Simulation summary

At the r2SCAN + transition-state theory level, interstitial H in amorphous In-Ga-Zn oxide (In:Ga:Zn = 2:1:1) (171-atom sample no. 5) (remark: a learned potential made the glass; not checked against measurements) shows a D(H⁺)/D(D⁺) at 100 °C of 1.5, a D(H⁺)/D(D⁺) at 200 °C of 1.5, a D(H⁺)/D(D⁺) at 300 °C of 1.5 and a D(H⁺)/D(D⁺) at 400 °C of 1.5.
At the r2SCAN + transition-state theory level, interstitial hydrogen in amorphous SnO2 (156-atom sample no. 5) (remark: a learned potential made the glass; not checked against measurements) shows a D(H⁺)/D(D⁺) at 100 °C of 1.7, a D(H⁺)/D(D⁺) at 200 °C of 1.6, a D(H⁺)/D(D⁺) at 300 °C of 1.5 and a D(H⁺)/D(D⁺) at 400 °C of 1.4.
According to r2SCAN + transition-state theory, interstitial H in a non-crystalline In-Ga-Zn mixed oxide (In:Ga:Zn = 1:1:4 by moles of metal) (156-atom sample no. 5) (remark: a learned potential made the glass; not checked against measurements) has a D(H⁺)/D(D⁺) at 100 °C of 1.5, a D(H⁺)/D(D⁺) at 200 °C of 1.5 and a D(H⁺)/D(D⁺) at 300 °C of 1.4.
At the r2SCAN + transition-state theory level, interstitial H in amorphous In-Sn oxide (In:Sn = 5:1) (155-atom sample no. 4) (remark: a learned potential made the glass; not checked against measurements) shows a D(H⁺)/D(D⁺) at 100 °C of 1.0, a D(H⁺)/D(D⁺) at 200 °C of 1.1, a D(H⁺)/D(D⁺) at 300 °C of 1.1 and a D(H⁺)/D(D⁺) at 400 °C of 1.1.